Compound; System; Functional; Spin population summed over all C atoms [electrons]; Spin population summed over all Si atoms [electrons]; Spin population summed over all Ta atoms [electrons]
4H-silicon carbide; Ta_i defect, 4H polytype, charge state 0, S = 1/2, approximately C_3v symmetry; r2SCAN on HSE06 geometries; 0.31; 0.33; 0.37